Simulation summary

Compound & Symmetry & Case & Theory & Remark & Result \\
\hline
Sn₂CrMoS₈ & P3m1 & - & r²SCAN & not the ground state & magnetization M 0.17 μB/atom \\
ScPtAs & F-43m & - & r²SCAN & - & GH 49.76 GPa; E_Hill 132.3 GPa; second-order elastic constant C11 176.9 GPa; second-order elastic constant C12 105.9 GPa; second-order elastic constant C44 62.38 GPa; Hill-averaged Poisson ratio 0.330 \\
YFeB2O6 & R-3 & - & PBEsol+SOC & not the ground state & maximum site-projected spin moment 4.055 μB; largest absolute orbital contribution to an atom's magnetic moment 0.018 μB \\
Sn₄PbGeSi₂ & Cm & (001) in-plane biaxial strain of +3% & GGA-PBEsol & - & lowest optical phonon frequency at Γ (imaginary shown as negative) 23.44 cm⁻¹ \\
Y₅Te & P4/mmm & - & AM05 & doubtful: it includes the strain energy of another functional's geometry & formation enthalpy -0.38 eV per atom \\
Fe7Mn & Im-3m & - & PBEsol+DMFT & - & largest paramagnetic-state d-shell local moment at long times 2.973 μB; largest instantaneous d-shell magnetic moment 3.309 μB \\
C15 TiCo2 & Fd-3m & - & PET-MAD-S 1.6 (machine-learned potential) & - & lowest optical phonon frequency at Γ (imaginary shown as negative) 39.25 cm⁻¹ \\
Ti4WGa3 & P4/mmm & - & TPSS & doubtful: it includes the strain energy of another functional's geometry & formation enthalpy -0.40 eV per atom \\